Simulation summary

compound	space group	case	method	result
Li2SiTeSe2	Cmc21	start: r²SCAN	GW (G0W0@r2SCAN)	calculated band gap 3.53 eV
CuPt4Ba	#187	-	DFT (r2SCAN)	magnetic moment 0.00 μB per atom